Calculated properties

With RPBE//r2SCAN+rVV10, we obtain for (dimethylamino)trimethylsilane adsorbed on O-precovered Mo(110) (θ = 0.5 ML, threefold hollows, 2×1 structure) (A = 1.12 nm² per cell) (remark: not checked against measurements) a molecular adsorption energy (negative if bound) of 0.86 eV.